According to r²SCAN, neutral Cuᵢ in Au₂SnSb₂ in R-3m (supercell size: 35 atoms, reference: pure elements) (remark: doubtful) has a formation energy of 0.43 eV.